Calculations on the (11-20) facet of Ti3TaC2N2 (space group No. 166) (4.6 Å thick film) with HSE06 yield a WF of 3.66 eV. With LDA, we obtain for the (100) facet of trinickel boride (space group No. 63) (4.1 Å thick film) (remark: doubtful) a WF of 4.97 eV. Calculations on the (11-20) facet of strontium hafnium antimonide (SrHfSb2) (space group No. 166) (6.3 Å thick film) with PBEsol yield a WF of 3.66 eV. Calculations on the (110) facet of cobalt zinc silicide (Co2ZnSi) (space group No. 123) (7.6 Å thick film) with LDA yield a WF of 5.04 eV. Calculations on the (100) facet of CaLa2Ni2 intermetallic (space group No. 65) (8.3 Å thick film) with PBEsol (remark: doubtful: the cells may differ in a second way, such as a distortion that only some of them made, so their differences needn't come from the stated change) yield a WF of 2.38 eV. With HSE12s, we obtain for a film, in (001) orientation, of LuSn2 intermetallic (approximately 8 Å thick, with Sc on the outermost Lu sites) a WF of 4.10 eV. Calculations on the (110) facet of WPd8 intermetallic (space group No. 139) (17.4 Å thick film) with PBEsol yield a WF of 4.91 eV. Calculations on the (010) surface of MgOsO4 (space group Cmmm) (9.7 Å film) with PBEsol yield a WF of 5.58 eV.